Simulation summary

With PBE0-D3(BJ)//ωB97X-D3(BJ), we obtain for the gas-phase dissociative ionization e⁻ + AlMe3(NCMe) → AlMe3⁺ + MeCN + 2 e⁻ (NCMe: acetonitrile) (remark: not checked against measurements) a thermodynamic energy threshold E_thr at 0 K of 9.49 eV. With B2GP-PLYP-D3(BJ)//ωB97X-D3(BJ), we obtain for the gas-phase dissociative electron attachment e⁻ + TaEtCl3 → TaCl3 + C2H5⁻ (remark: not checked against measurements; a ground state's spin is unsure) a thermodynamic energy threshold E_thr at 0 K of 3.09 eV. Calculations on the gas-phase dissociative ionization e⁻ + OiPr → Me2CO + H⁺ + 2 e⁻ (parent molecule: isopropoxyl radical) with PBE0-D3(BJ)//ωB97X-D3(BJ) (remark: not checked against measurements) yield a thermodynamic energy threshold E_thr at 0 K of 14.17 eV. With CCSD(T)//ωB97X-D3(BJ), we obtain for the electron-induced heterolytic cleavage PdOCl → PdO⁺ + Cl⁻ in the gas phase (remark: not checked against measurements) a thermodynamic energy threshold E_thr at 0 K of 8.40 eV. With r²SCAN-D4//ωB97X-D3(BJ), we obtain for the gas-phase dissociative ionization e⁻ + Ir(MeCp)(CO)2 → Ir(CO)2 + MeCp⁺ + 2 e⁻ (remark: not checked against measurements; a ground state's spin is unsure) a thermodynamic energy threshold E_thr at 0 K of 11.88 eV. Calculations on the Os⁺ + H + 2e⁻ channel of gas-phase OsH electron ionization with CCSD(T)//ωB97X-D3(BJ) (remark: not checked against measurements) yield a thermodynamic energy threshold E_thr at 0 K of 10.83 eV. Calculations on the electron-induced heterolytic cleavage CHClBr → CHBr⁺ + Cl⁻ in the gas phase with r²SCAN-D4//ωB97X-D3(BJ) (remark: not checked against measurements) yield a thermodynamic energy threshold E_thr at 0 K of 9.16 eV. Calculations on the gas-phase dissociative electron attachment e⁻ + Rh(CO)(CNMe) → Rh(CO) + CNMe⁻ (as loosely held pieces) (CNMe: methyl isocyanide) with B2GP-PLYP-D3(BJ)//ωB97X-D3(BJ) (remark: not checked against measurements) yield a thermodynamic energy threshold E_thr at 0 K of 2.09 eV. Calculations on the gas-phase dissociative ionization e⁻ + PtCp(OH) → PtCp⁺ + OH + 2 e⁻ with B2GP-PLYP-D3(BJ)//ωB97X-D3(BJ) (remark: not checked against measurements; a ground state's spin is unsure) yield a thermodynamic energy threshold E_thr at 0 K of 10.87 eV. Calculations on the gas-phase dissociative electron attachment e⁻ + SnMe3(OiPr) → SnMe3 + OiPr⁻ with PBE0-D3(BJ)//ωB97X-D3(BJ) (remark: not checked against measurements) yield a thermodynamic energy threshold E_thr at 0 K of 1.76 eV. With CCSD(T)//ωB97X-D3(BJ), we obtain for the gas-phase dissociative electron attachment e⁻ + Ga(OMe)2 → Ga(OMe) + OCH3⁻ (remark: not checked against measurements) a thermodynamic energy threshold E_thr at 0 K of 0.01 eV. Calculations on the gas-phase ion-pair formation e⁻ + MoO2Cl(OMe) → MoO2(OMe)⁺ + Cl⁻ + e⁻ with CCSD(T)//ωB97X-D3(BJ) (remark: not checked against measurements; some of this molecule's thresholds have a large triples correction) yield a thermodynamic energy threshold E_thr at 0 K of 9.30 eV. Calculations on the gas-phase ion-pair formation e⁻ + HfCl3(acac) → HfCl3⁺ + acac⁻ + e⁻ (acac: acetylacetonato) with B2GP-PLYP-D3(BJ)//ωB97X-D3(BJ) (remark: not checked against measurements) yield a thermodynamic energy threshold E_thr at 0 K of 10.74 eV. With CCSD(T)//ωB97X-D3(BJ), we obtain for dissociative ionization of gas-phase InBr3(CO) by electron impact to give InBr2(CO)⁺ + Br + 2e⁻ (remark: not checked against measurements) a thermodynamic energy threshold E_thr at 0 K of 10.73 eV. Calculations on the gas-phase dissociative electron attachment e⁻ + cod → C8H11 (SMILES [CH]1/C=C\CC/C=C\C1) + H⁻ (parent molecule: 1,5-cyclooctadiene) with CCSD(T)//ωB97X-D3(BJ) (remark: not checked against measurements) yield a thermodynamic energy threshold E_thr at 0 K of 2.92 eV. Calculations on the gas-phase dissociative ionization e⁻ + RhCp(CO)(PF3) → RhCp(PF3)⁺ + CO + 2 e⁻ with B2GP-PLYP-D3(BJ)//ωB97X-D3(BJ) (remark: not checked against measurements) yield a thermodynamic energy threshold E_thr at 0 K of 9.53 eV.